DFT results

formula, case, functional, remark, C_Q(⁷¹Ga) [MHz], electric-field-gradient (EFG) asymmetry η
amorphous InGaZnO4 of low density (5.53 g/cm³), "Ga atom (bonded to 4 O; 3.39 Å from the defect) at interstitial H (charge -1; as a hydroxyl; nearest metals Zn at 2.4 Å, Zn at 2.5 Å, Zn at 2.6 Å, In at 3.3 Å and Ga at 3.4 Å)", DFT (r2SCAN), "such values missed their lab check; a learned potential made the glass; it may ionize in a larger cell; metals trap two of the electrons, and in HSE06 such forms are almost never as stable as charge +1; includes a lasting rearrangement of the glass", -11.7, 0.69